First-principles data

tetragonal Sr₂LiNS (P4/mmm) by DFT (PBEsol) -> Im(ñ) at 193 nm 1.390
monoclinic AuCsO₂ (C2/m) by DFT (PBEsol) (remark: doubtful: two programs disagree under PBEsol) -> Im(ñ) at 193 nm 1.121
tetragonal PbNa₂OTe (P4/mmm), on the lattice of Na2CdOTe by vdW-DF2 (remark: doubtful) -> Im(ñ) at 193 nm 1.625
2H-CuYO₂ by DFT (PBEsol) (remark: doubtful: two programs disagree under PBEsol) -> Im(ñ) at 193 nm 0.736